DFT results

Calculations on As on the Ga site in beta-gallia (on Ga bonded to 6 O at 2.00 Å on average, magnetization 1 μB per cell at charge +1 and 0 μB per cell at charge 0, not the lowest-energy form at charge +1) with DD-r2SCAN + one-dimensional multiphonon theory with HSE06 coupling (remark: one charge is never the lowest (negative U); such values missed their lab check badly, and real capture can be far faster) yield a direct multiphonon electron capture cross-section at 300 K, charge state +1 of 4.1e-14 cm².

With HSE06 + one-dimensional multiphonon theory, we obtain for a Na interstitial defect neighboring Ge on the Si site in low quartz (silicon dioxide) (total magnetic moment 0 μB for q = +1 and 1 μB for q = 0, metastable configuration at q = 0) (remark: one charge is never the lowest (negative U); the carrier changes its orbital on the way; from an extrapolated curve; near or past the s-wave limit, so it only shows fast capture; such values missed their lab check badly, and real capture can be far faster) a direct multiphonon electron capture cross-section at 300 K, charge state +1 of 1e-12 cm², a direct multiphonon electron capture cross-section at 150 K, charge state +1 of 1.1e-12 cm², a direct multiphonon electron capture cross-section at 450 K, charge state +1 of 9.1e-13 cm², an electron trapping coefficient at 300 K via direct multiphonon emission, trap charge state +1 prior to capture of 1.7e-05 cm³/s and an apparent activation energy for thermally activated electron capture, from σn(T) near 300 K, capture at charge +1 of 0.00 eV.